First-principles data

According to DD-PBE0 on HSE06 geometries, the Sc_Zr-Nb_Zr associate in monoclinic ZrO2 (charge +1, spin 1/2, about C1 symmetry, nucleus: Zr with 7 O at 2.06 to 2.26 Å, 2.26 Å from the atom with the most spin) (remark: a lower, rearranged state exists; the isotropic part lacks core polarization) has a b(⁹¹Zr) (axial hf coupling, A∥ = a + 2b) of 0.41 MHz.